Calculated properties

We ran DFT-r2SCAN on C in an interstitial position in ordered In0.25Al0.75P (space group P-43m) (an ordered alloy) and found that its Bader charge of the C atom in charge state +2 is -1.97 e, its Bader charge of the C atom in charge state +1 is -2.03 e, its Bader charge of the C atom in charge state 0 is -2.32 e and its Bader charge of the C atom in charge state -1 is -2.12 e.